DFT results

crystal; system; functional; remark; result
surface-hydroxylated anatase TiO₂(001) (4.7 OH_t/nm²); "Ti atom (in C3H9O3Ti; bonded to 3 O, and to 2 O of the surface) of the adsorbed product of the step O-H* + Ti(OMe)4 → O-Ti(OMe)3* + MeOH, coverage 0.78 per nm²"; HSE06 ΔSCF on r²SCAN+rVV10 geometries; "not checked against measurements; the real surface's full reconstruction is left out; the product may have lower forms; less sure for a transition metal in a compound"; core-level Ti 2p3/2 binding-energy shift (relative to Ti bonded to 4 O in gaseous Ti(OMe)4) 0.48 eV
pristine GaAs(110); Ti atom (bonded to 4 N, and to As of the surface) of intact adsorbed Ti(NMe2)4, coverage 0.74 per nm²; HSE06 ΔSCF on r²SCAN+rVV10 geometries; "not checked against measurements; less sure, as electrons probably drifted into a level that the hole pulls down; less sure for a transition metal in a compound"; core-level Ti 2p3/2 binding-energy shift (relative to Ti bonded to 4 N in gaseous Ti(NMe2)4) 0.59 eV
pristine TiN(100); "surface Ti atom (bonded to 5 N, and to Cl of the adsorbate; 0.1 Å below the adsorbate-free surface's top heavy atom; one of 3 alike) beside intact adsorbed SiMeCl3, coverage 0.86 per nm²"; PBEsol ΔSCF on r²SCAN+rVV10 geometries; "its lab check passed, but had no case like this; at best metastable, as a reacted form is lower"; Ti 2p3/2 CLS relative to the substrate component 0.03 eV
bare TiSi₂ (001) substrate (C54 phase); "surface Ti atom (bonded to 8 Si, and to Cl of the adsorbate; 0.1 Å above the adsorbate-free surface's top heavy atom) beside reacted SiH3Cl (split into SiH3 (on Si and Ti) and Cl (on Ti)), coverage 0.64 per nm²"; RPBE ΔSCF on r²SCAN+rVV10 geometries; "its lab check passed, but had no case like this; the thin slab distorts; the surface is metastable, as it has a lower form; other products may be lower"; Ti 2p3/2 CLS relative to the substrate component 0.78 eV